DFT results

Calculations on rhombohedral Mn₂Cr₃FeO₈ (R3̄m) with HSE06 yield a computed width of the largest electronic gap close to E_F of 2.501 eV, a computed electronic gap between occupied and empty levels of 2.501 eV and a largest local spin magnetic moment μ_spin of 4.176 μ_B.